[r2SCAN] ordered Na0.5Li1.5Si3 (Pnma, #62): average partial charge on sodium by Bader partitioning = 0.82 e, average partial charge on lithium by Bader partitioning = 0.86 e, average partial charge on silicon by Bader partitioning = -0.57 e
[r2SCAN+rVV10] In10PtSe10 (Pbam, #55): average partial charge on platinum by Bader partitioning = -1.25 e, average partial charge on indium by Bader partitioning = 0.96 e, average partial charge on selenium by Bader partitioning = -0.83 e
[r2SCAN] Mg6Ba (Pnma, #62): average partial charge on barium by Bader partitioning = 1.00 e, average partial charge on magnesium by Bader partitioning = -0.12 e
[r2SCAN] LaY2Ag2 (Cmcm): average partial charge on lanthanum by Bader partitioning = 1.09 e, average partial charge on yttrium by Bader partitioning = 1.05 e, average partial charge on silver by Bader partitioning = -1.57 e
[r2SCAN] PdRh4Ni (P4/mmm, #123): average partial charge on nickel by Bader partitioning = 0.19 e, average partial charge on rhodium by Bader partitioning = -0.03 e, average partial charge on palladium by Bader partitioning = -0.08 e
[r2SCAN+rVV10] Be2CsBr5 (C2, #5): average partial charge on cesium by Bader partitioning = 0.86 e, average partial charge on beryllium by Bader partitioning = 1.69 e, average partial charge on bromine by Bader partitioning = -0.85 e
[r2SCAN] GaZr4C2 (Cmcm, #63): average partial charge on zirconium by Bader partitioning = 1.52 e, average partial charge on gallium by Bader partitioning = -1.72 e, average partial charge on carbon by Bader partitioning = -2.18 e
[r2SCAN] Cs4H4SeO16S3 (P1, #1): average partial charge on cesium by Bader partitioning = 0.93 e, average partial charge on hydrogen by Bader partitioning = 0.66 e, average partial charge on selenium by Bader partitioning = 2.94 e, average partial charge on sulfur by Bader partitioning = 4.03 e, average partial charge on oxygen by Bader partitioning = -1.34 e